Calculated properties

rev-vdW-DF2 run on CN adsorbed on Ni/Si-terminated NiSi(111) finished: shortest bond from adsorbate C to surface Si = 1.85 Å, C-N bond length within the adsorbate = 1.17 Å
rev-vdW-DF2 run on CH3CHCH* on Si-terminated CoSi2(111) finished: shortest bond from adsorbate C to surface Si = 1.85 Å, shortest bond from adsorbate C to surface Co = 2.04 Å, C-H bond length within the adsorbate = 1.10 Å, longest C-C bond length within the adsorbate = 1.51 Å